According to RPBE on r2SCAN geometries, Mo_Ir in a-Ir₄₅Ta₅₅ (avg. over sites) (remark: not checked against measurements; a learned potential made the glass; some hops end in hardly any well; only 2 sites gave a value; sites were chosen for an easy hop of the host's atom) has a migration energy for exchange with a neighbouring Ir vacancy of 0.69 eV.